Y2Fe3Al in P6_3/mmc, no. 194
functional: r2SCAN meta-GGA
density of states at the Fermi level: 0.66 per eV per atom

LiAcOsH6 in P-6m2, no. 187
functional: r2SCAN meta-GGA
computed VBM–CBM gap: 0.23 eV

Na2ZnBr4 in Pnma, no. 62
functional: r2SCAN+rVV10
main component Vzz of the EFG tensor at Zn: -1.22 ×10²¹ V/m²
EFG asymmetry parameter η at the Zn site: 0.18
magnitude of e²qQ/h at the Zn site: 3.58 MHz
highest NQR transition frequency for Zn: 1.07 MHz

Sr2CuAu4Ga3 in P-4m2, no. 115
functional: r2SCAN meta-GGA
interband ε2 at 3 eV: 6.1
interband ε2 at 5 eV: 5.8

K2CdZnF6 in Fm-3m, no. 225
functional: r2SCAN meta-GGA
F 2p orbital occupancy per atom: 5.8
centroid of the occupied F 2p PDOS (E_VBM = 0): -2.57 eV

Zr4ZnP in P4/mcc, no. 124
functional: r2SCAN meta-GGA
orbital-resolved DOS at EF for Zr 4d (eV⁻¹ per Zr atom): 0.90
orbital-resolved DOS at EF for Zn 3d (eV⁻¹ per Zn atom): 0.026
orbital-resolved DOS at EF for P 3p (eV⁻¹ per P atom): 0.12

C48H20Cl4 in P-1, no. 2
functional: HSE06 hybrid DFT
computed VBM–CBM gap: 2.67 eV

Ba5Ho8Zn4O21 in I4/m, no. 87
functional: r2SCAN meta-GGA
O 2p orbital occupancy per atom: 5.1
centroid of the occupied O 2p PDOS (E_VBM = 0): -1.93 eV